According to LAK ΔSCF on r2SCAN geometries, an O atom (neighbours Ga at 1.93 Å (which has 5 O), Zn at 2.00 Å (4 O), Ga at 2.00 Å (5 O), In at 2.32 Å (6 O); 2.28 Å from the defect) at an O vacancy holding one H (charge -1; as H on metal; the missing O was bonded to 1 In, 1 Ga and 2 Zn; nearest metals Zn at 1.6 Å, Zn at 1.9 Å, Ga at 2.2 Å, In at 2.6 Å and Ga at 3.0 Å) in amorphous InGaZnO$_{4}$ generated with a cooling rate of 3 K/ps (remark: not checked against measurements; a learned potential made the glass; metals trap two of the electrons, and in HSE06 such forms are almost never as stable as charge +1; without the cell's charged background, about 0.2 eV higher per unit of positive charge) has an O 1s chemical shift in binding energy, referenced to the average of all O sites in the defect-free film of 0.22 eV.